Computed values

With RPBE, we obtain for grain-boundary diffusion of Ge along the Σ11 (113)[1-10] symmetric tilt boundary of fcc Ir (remark: the same calculation in r2SCAN missed its lab check) a diffusion activation energy along [1-10], including any defect formation of 2.41 eV, a diffusion activation energy along [33-2], including any defect formation of 3.20 eV, an activation energy difference relative to bulk diffusion, along the easiest direction of -0.89 eV and an Ea,gb(min) − Ea,bulk + ΔE_seg of -1.42 eV.

With DFT-PBEsol, we obtain for rhenium diffusion along the Σ5 (210)[001] symmetric tilt grain boundary in fcc rhodium (remark: the same calculation in r2SCAN missed its lab check) a diffusion activation energy along [001], including any defect formation of 2.38 eV and a diffusion activation energy along [1-20], including any defect formation of 2.73 eV.

With DFT-PBEsol, we obtain for diffusive transport of silicon along the Σ3[1-10](112) symmetric tilt GB in molybdenum (bcc) (remark: the same calculation in r2SCAN missed its lab check) a diffusion activation energy along [1-10], including any defect formation of 3.90 eV, a diffusion activation energy along [11-1], including any defect formation of 3.82 eV, an activation energy difference relative to bulk diffusion, along the easiest direction of -0.26 eV and an Ea,gb(min) − Ea,bulk + ΔE_seg of -0.40 eV.

With DFT-PBEsol, we obtain for Ta diffusion along the Σ5 (210)[001] symmetric tilt grain boundary in fcc Cu (remark: the same calculation in r2SCAN missed its lab check; may depend on the cell's width) a diffusion activation energy along [001], including any defect formation of 1.19 eV, an activation energy difference relative to bulk diffusion, along the easiest direction of -0.78 eV and an Ea,gb(min) − Ea,bulk + ΔE_seg of -1.35 eV.

With RPBE, we obtain for diffusion of N along the (11-22)[1-100] symmetric tilt GB in hcp Ru (remark: the same calculation in r2SCAN missed its lab check) a diffusion activation energy along [1-100], including any defect formation of 0.96 eV, a diffusion activation energy along [11-2-3], including any defect formation of 0.81 eV, an activation energy difference relative to bulk diffusion, along the easiest direction of -0.06 eV and an Ea,gb(min) − Ea,bulk + ΔE_seg of -0.69 eV.